Calculations on the (001) surface of Bi8MnAl7(BO3)16 (C2) with r²SCAN yield a surface energy of 0.96 J/m2.